First-principles data

beta-Si3N4 (space group P6_3/m, #176), Si–vacancy complex (SiN–VN), first N site 3-coordinate by Si, mean 1.74 Å, second N site 3-coordinate by Si, mean 1.74 Å, spin-only moments 0 μB (charge -2) and 1 μB (charge -3) by DD-r²SCAN -> transition level above valence band (-2/-3) 6.07 eV, transition level below conduction band (-2/-3) 0.88 eV
alpha-Al2O3 (space group R-3c, #167), Re on the Al site (ReAl) by r²SCAN with HSE06 band edges (remark: spin-orbit coupling matters here, and is left out; less sure for a partly filled d or f shell; an unsure finite-size correction; the carriers may be the host's own; a charge may not be stable; the host's gap may be too narrow) -> transition level above valence band (+4/+3) 0.72 eV, transition level below conduction band (+4/+3) 7.39 eV
HfO2 (space group Pca2_1, #29), Se on the O site (SeO), at the 4a Wyckoff position with 3 Hf + 1 O neighbours, average distance 2.21 Å by G0W0@r²SCAN + r²SCAN relaxation energies (remark: an unsure finite-size correction; the host's gap may be too narrow; not converged with the cell's size; not checked against measurements) -> transition level above valence band (+4/+2) 1.30 eV
an adatom of Au on free-standing monolayer MoS2 (2H) under 4% biaxial tension by r²SCAN+rVV10 with spin–orbit coupling (remark: such values missed their lab check) -> transition level above valence band (+1/0) 0.20 eV, transition level below conduction band (+1/0) 0.67 eV, transition level relative to the vacuum level (+1/0) -5.70 eV
O on an inner site of N in free-standing monolayer WSi2N4 by r²SCAN+rVV10 with spin–orbit coupling (remark: such values missed their lab check) -> transition level above valence band (+1/-1) 1.57 eV, transition level below conduction band (+1/-1) 0.65 eV, transition level relative to the vacuum level (+1/-1) -3.64 eV
B-Ta2O5, Ag on the Ta site (AgTa) by DD-RSH-CAM (remark: less sure for a partly filled d or f shell) -> transition level above valence band (-3/-4) 3.50 eV, transition level below conduction band (-3/-4) 2.15 eV
interstitial Hf inside the layer in free-standing monolayer 1T-HfSe2 by r²SCAN+rVV10 with spin–orbit coupling (remark: such values missed their lab check) -> transition level above valence band (+2/+1) 0.39 eV, transition level below conduction band (+2/+1) 0.40 eV, transition level relative to the vacuum level (+2/+1) -5.33 eV
free-standing hexagonal BN monolayer with one N atom replaced by CO by r²SCAN+rVV10 with spin–orbit coupling (remark: such values missed their lab check) -> transition level above valence band (+1/0) -0.26 eV, transition level relative to the vacuum level (+1/0) -6.30 eV, transition level above valence band (0/-1) 2.74 eV, transition level relative to the vacuum level (0/-1) -3.30 eV